HISS predicts that a (110) slab of CoNiGe [Pmc2$_{1}$] (10.0 Å thick film) (remark: doubtful) has an E$_{vac}$ − E$_{F}$ of 4.77 eV.
MS-PBEl predicts that the (110) surface of Mg5In4Al [P4/mmm] (9.0 Å film) has an E$_{vac}$ − E$_{F}$ of 3.85 eV.
HSE12 predicts that a (11$\bar{2}$0) slab of VTa$_{2}$NbC$_{4}$ [R$\bar{3}$m] (4.6 Å thick film) has a computed bandgap energy of 0.00 eV.
r²SCAN gives N substituting for O (site 8 of 8) in Ta3NbO10 [Cm] (5% N) (remark: doubtful) a maximum atom-resolved spin moment of 0.544 μ_B.